{"formula": "tetragonal AgInCl4", "sg": "P-42c, tetragonal", "xc": "r²SCAN+rVV10", "electron occupation of the 4d subshell per silver atom": 9.9, "occupied Ag 4d band center relative to the valence band maximum [eV]": -1.36, "electron occupation of the 5s subshell per indium atom": 0.8, "occupied In 5s band center relative to the valence band maximum [eV]": -6.90, "electron occupation of the 5p subshell per indium atom": 1.3, "electron occupation of the 3p subshell per chlorine atom": 5.4}
{"formula": "tetragonal Sr2Zn3GaGe4", "sg": "P-4m2, tetragonal", "xc": "r2SCAN meta-GGA", "electron occupation of the 3d subshell per zinc atom": 10, "zinc 3d band centre (filled states only, Fermi level at zero) [eV]": -7.83, "electron occupation of the 4s subshell per gallium atom": 1.2, "gallium 4s band centre (filled states only, Fermi level at zero) [eV]": -6.89, "electron occupation of the 4p subshell per gallium atom": 2.2, "gallium 4p band centre (filled states only, Fermi level at zero) [eV]": -4.66}
{"formula": "tetragonal LuNiOsSi2", "sg": "I-4m2, tetragonal", "xc": "r2SCAN meta-GGA", "electron occupation of the 5d subshell per osmium atom": 7.3, "osmium 5d band centre (filled states only, Fermi level at zero) [eV]": -3.26, "electron occupation of the 3p subshell per silicon atom": 2.9, "silicon 3p band centre (filled states only, Fermi level at zero) [eV]": -4.34}
{"formula": "monoclinic La2IrPd", "sg": "P2_1/m, monoclinic", "xc": "r2SCAN meta-GGA", "electron occupation of the 5d subshell per lanthanum atom": 2.1, "lanthanum 5d band centre (filled states only, Fermi level at zero) [eV]": -2.47, "electron occupation of the 4f subshell per lanthanum atom": 0.2, "lanthanum 4f band centre (filled states only, Fermi level at zero) [eV]": -2.12, "electron occupation of the 5d subshell per iridium atom": 8.1, "iridium 5d band centre (filled states only, Fermi level at zero) [eV]": -2.36}